DFT results

Calculations on Sr substituting for Y in LaYO3 [R32] (1 in 6) with vdW-DF-C09 (remark: doubtful: it includes the strain energy of another functional's geometry) yield a substitution energy of 3.8 eV.

With DFT (PBEsol), we obtain for C substituting for N (next to 3 Mo and 3 Nb) in NbMoN2 [P-6m2] (6.25% C) a density of states within about 0.4 eV of the Fermi level of 0.368 states/eV per atom.

With DFT (PBE), we obtain for a (11-20)-oriented surface of rhombohedral Ti2CN [R-3m] (thickness t = 4.5 Å) a work function of 3.9 eV.

With HSEsol, we obtain for a copper atom occupying a magnesium lattice site (Cu(Mg)) (4-fold site) in hexagonal Hf3Mg2O8 [P63mc] (substitution level 1/4) (remark: doubtful) a net spin moment of the cell of 1 μB and a largest spin moment on one atom of 0.799 μB.